Simulation summary

crystal	symmetry	method	result
cubic Ir2Ca2O7	Fd-3m	r²SCAN	width of the energy window where the principal components of Re ε differ in sign 0.00 eV; minimum ħω_p over polarizations 2.27 eV; ratio of the two largest principal plasma energies (smaller/larger) 1; reflectance contrast between polarisations at 633 nm 0 points; average interband ε_2 from 800 to 2500 nm 19.9
Zr6In2N	Fm-3m	r²SCAN	width of the energy window where the principal components of Re ε differ in sign 0.00 eV; C* (CIE L*C*h) 6; L* value 75.1; CIELAB a* -1; b* (yellowness/blueness) -6; minimum ħω_p over polarizations 1.97 eV
orthorhombic Pd5Fe	Cmmm	r²SCAN	width of the energy window where the principal components of Re ε differ in sign 0.00 eV; C* (CIE L*C*h) 2; L* value 86.8; CIELAB a* 0.00; b* (yellowness/blueness) 2; minimum ħω_p over polarizations 5.21 eV
monoclinic Sc2YTe4	C2/m	r2SCAN+rVV10	width of the energy window where the principal components of Re ε differ in sign 0.00 eV; C* (CIE L*C*h) 5; L* value 63; CIELAB a* -5; b* (yellowness/blueness) 0.0; minimum ħω_p over polarizations 1.10 eV
hexagonal TaTmB4	P6/mmm	r²SCAN	width of the energy window where the principal components of Re ε differ in sign 0.00 eV; C* (CIE L*C*h) 3; L* value 77; CIELAB a* 1; b* (yellowness/blueness) 3; minimum ħω_p over polarizations 3.75 eV
tetragonal InPd4Mn2Sb	P4/mmm	r²SCAN	width of the energy window where the principal components of Re ε differ in sign 0.00 eV; C* (CIE L*C*h) 8.5; L* value 71; CIELAB a* 5; b* (yellowness/blueness) 7; minimum ħω_p over polarizations 5.79 eV
Sr3Pd2Au3	Cmcm	r²SCAN	width of the energy window where the principal components of Re ε differ in sign 0.00 eV; C* (CIE L*C*h) 4; L* value 71; CIELAB a* 3; b* (yellowness/blueness) 2; minimum ħω_p over polarizations 2.66 eV
tetragonal Ag3Hf	P4/nmm	r2SCAN+D4	width of the energy window where the principal components of Re ε differ in sign 0.00 eV; C* (CIE L*C*h) 1; L* value 83; CIELAB a* 0.00; b* (yellowness/blueness) -1; minimum ħω_p over polarizations 4.69 eV
Sc6FeSb2	P-62m	r²SCAN	width of the energy window where the principal components of Re ε differ in sign 0.00 eV; C* (CIE L*C*h) 4; L* value 72; CIELAB a* 2; b* (yellowness/blueness) 3; minimum ħω_p over polarizations 1.68 eV
tetragonal W4Nb5	I4/mmm	r²SCAN	width of the energy window where the principal components of Re ε differ in sign 0.00 eV; C* (CIE L*C*h) 2; L* value 80; CIELAB a* 1; b* (yellowness/blueness) 2; minimum ħω_p over polarizations 6.09 eV
rhombohedral Sn4SbTe3	R-3m	r²SCAN	width of the energy window where the principal components of Re ε differ in sign 0.00 eV; C* (CIE L*C*h) 4; L* value 89; CIELAB a* 3; b* (yellowness/blueness) -2; minimum ħω_p over polarizations 4.00 eV
orthorhombic hafnium pentatelluride	Cmcm	r²SCAN	width of the energy window where the principal components of Re ε differ in sign 0.00 eV; C* (CIE L*C*h) 7; L* value 72; CIELAB a* 1; b* (yellowness/blueness) 7; α_sol (flat surface) 52 %